Within HSE06 hybrid DFT, As2Cu2KNaRb2 (space group Pm) (remark: doubtful: it includes the strain energy of another functional's geometry) is found to have a mixing energy relative to RbKCuAs and RbNaCuAs in the Ama2 structure of -3.819 meV/atom.